When XeF2 on the clean bixbyite In2O3(111) surface (coverage 0.56 per nm², intact) is calculated with r2SCAN+rVV10 (remark: at best metastable, as a reacted form is lower in r2SCAN+rVV10), the shortest adsorbate–surface F–In distance is 2.37 Å and the largest Xe-F bond length change upon adsorption is 0.105 Å.